First-principles data

When Ag3PSe4 (010)/Nd2O2Te (101) is calculated with r2SCAN+rVV10, the work per unit area to separate the interface into two free surfaces is 0.77 J/m², the minimum distance across the interface d_min is 2.25 Å and the dipole potential step across the interface is 1.96 eV.
When ZrSi2 on BAs(001) is calculated with r2SCAN with HSE06 band edges (remark: this method failed a lab check: a barrier's change between two contacts on one III–V crystal; this method failed a lab check: a barrier's change between two nitrides or other such compounds on Si or Ge), the n-SBH is 1.30 eV and the p-SBH is 0.46 eV.
When AgTaF6 (001)/Xe (100) is calculated with r2SCAN+rVV10, the work per unit area to separate the interface into two free surfaces is 0.23 J/m², the minimum distance across the interface d_min is 2.90 Å and the dipole potential step across the interface is 1.08 eV.
When Cr (110)/rutile-type MgF2 (110) is calculated with r2SCAN+rVV10 (remark: this method failed a lab check: a work of adhesion's change between two substrates), the reversible work per unit area to separate the interface into two free surfaces is 0.84 J/m², the work of adhesion (lesser of the work of separation and twice the metal surface energy) is 0.84 J/m² and the contact angle is 137 degrees.
When the amorphous HfO2/crystalline AuTa interface, interfacial oxygen 2 nm⁻² is calculated with r2SCAN with HSE06 band edges (remark: a learned potential made the glass; doubtful), the p-SBH is 3.712 eV.
When P6/mmm AlB2(10-11) on Fm-3m SrCl2(111) is calculated with r2SCAN+rVV10 with HSE06 band edges (remark: this method failed a lab check: a barrier's change between two metals on one substrate), the n-SBH is 2.63 eV and the p-SBH is 4.01 eV.
When P substituting for Si at the TiN(001)/Si(001) interface (1.35×10¹⁴/cm²) is calculated with HSE (remark: a coarse k-mesh; an idealized interface; the same calculation in r2SCAN failed its lab check), the electron Schottky barrier height shift, doped minus undoped is -0.33 eV.
We ran r2SCAN+rVV10 on YIr2 (110)/Rh2P (110) and found that its work per unit area to separate the interface into two free surfaces is 3.87 J/m², its minimum distance across the interface d_min is 2.23 Å and its Φ(YIr2) − Φ(Rh2P) is -0.38 eV.
When a film of Cu2GeTe3 (101) on HfSe2 (0001) is calculated with r2SCAN+rVV10 with HSE06 band edges (remark: this method failed a lab check: a barrier's change between two metals on one substrate), the n-SBH is 0.22 eV and the p-SBH is 0.78 eV.
We ran r2SCAN+rVV10 with HSE06 band edges on a film of MoP (10-11) on TmN (100) (remark: this method failed a lab check: a barrier's change between two metals on one substrate; 4f levels left out) and found that its n-SBH is -0.02 eV and its p-SBH is 0.95 eV.
We ran r²SCAN on GdSi2/Si (110), with interfacial Se and found that its interfacial energy σ is 0.17 J/m².
When a SrHBr (001)/hexagonal Si3N4 (10-10) heterostructure is calculated with r2SCAN+rVV10 with HSE06 band edges, the hole barrier from SrHBr into Si3N4 is -0.72 eV and the electron barrier from Si3N4 into SrHBr is -1.74 eV.
We ran r2SCAN+rVV10 on Ca (111)/K3As (10-10) and found that its minimum distance across the interface d_min is 2.83 Å and its dipole potential step across the interface is 1.34 eV.
When 1L-α-In2Se3 (tetrahedral In down)/Pt3Sn (111) is calculated with r2SCAN+rVV10 with HSE06 band edges (remark: this method failed a lab check: a barrier's change between two contacts, against spectra), the n-SBH is 0.76 eV and the p-SBH is 0.778 eV.
When LaH2 (111)/BaSe (100) is calculated with r2SCAN+rVV10 (remark: this method failed a lab check: work of separation), the work per unit area to separate the interface into two free surfaces is 0.59 J/m².
When the amorphous La0.9Hf0.1O1.55/InAlAs2 interface is calculated with r2SCAN with hybrid band edges (remark: a learned potential made the glass; this method failed its lab check), the electron barrier from InAlAs2 into La0.9Hf0.1O1.55 is 1.807 eV and the hole barrier from InAlAs2 into La0.9Hf0.1O1.55 is 1.991 eV.
When Sc3Si5/InGaAs2 (001) is calculated with r²SCAN, the interfacial energy σ is 0.05 J/m².
When a GeS (100)/Ta2O5 (100) heterostructure is calculated with r2SCAN+rVV10 with HSE06 band edges, the hole barrier from GeS into Ta2O5 is 3.57 eV and the electron barrier from Ta2O5 into GeS is 0.58 eV.
When the amorphous HfO2/largely disordered CuTi interface, interfacial oxygen 4.5 nm⁻² is calculated with r2SCAN with HSE06 band edges (remark: a learned potential made the glass; doubtful), the p-SBH is 4.226 eV.
We ran r²SCAN on amorphous SiO2/largely crystalline HfO2 with an oxide layer of 75% Sc and 25% Nb (remark: a learned potential made the glass) and found that its ΔVT is -0.209 V, its additional thickness is 2.429 Å and its energy per cation with respect to the bulk crystalline oxide is 0.171 eV.
When Hg0.125Cd0.875Te/CdTe (substrate: CdTe(110)) is calculated with HSE06 + spin-orbit coupling, the electron barrier from Hg0.125Cd0.875Te into CdTe is 0.183 eV, the hole barrier from Hg0.125Cd0.875Te into CdTe is 0.070 eV, the computed band gap of Hg0.125Cd0.875Te is 1.013 eV and the computed band gap of CdTe is 1.266 eV.
We ran r2SCAN+rVV10 with HSE06 band edges on a BaB2Se6 (001)/InSb (110) heterostructure and found that its hole barrier from BaB2Se6 into InSb is -0.99 eV and its electron barrier from InSb into BaB2Se6 is 1.51 eV.
When a film of PrMg (100) on RbBr (100) is calculated with r2SCAN+rVV10 with HSE06 band edges (remark: this method failed a lab check: a barrier's change between two metals on one substrate; 4f levels left out), the n-SBH is 0.30 eV and the p-SBH is 5.06 eV.
When TiNi on AlGaN2(0001) is calculated with r²SCAN, the interfacial energy σ is -1.07 J/m².